Calculations on Ba15CrSn8Te24 [P1] with HSEsol yield a mean atomic volume of 39 A^3/atom.

With HSE, we obtain for SrWN3 [P21/c, #14] a mean atomic volume of 15 A^3/atom.